According to rev-vdW-DF2, Ca2Zn3Al in P63/mmc has a density of states within about 0.4 eV of the Fermi level of 0.418 states/eV per atom.
At the DFT-LDA level, a neutral vacancy on the Se sublattice (site 4 of 4) in InGaSe2 in P3m1 (32-atom simulation cell) shows a calculated widest gap near the Fermi level of 0.386 eV and a calculated gap between filled and empty levels of 0.386 eV.
According to r²SCAN+SOC, H substituting for F in a sheet of ZrP2O6F2 (1 in 6) (remark: doubtful) has an electron affinity of 2.9 eV.
According to DFT (PBEsol), a substitutional Zn impurity at the In site (next to 4 Po) in AgIn2Po3At in P1 (1 out of 8) has a lattice constant a of 4.491 Å, a lattice constant b of 7.783 Å, a lattice constant c of 7.921 Å, a mean distance from the doped site to its 4 nearest neighbours of 2.718 Å and a change in volume per atom of -2.019 %.